Computed values

| Compound | Space group | Method | Atomic volume [Å³/atom] |
|---|---|---|---|
| Cu2Al3 | P-3m1 | r²SCAN+SOC | 15 |
| Ti3PdAg2 | P4/mmm | r2SCAN meta-GGA | 17 |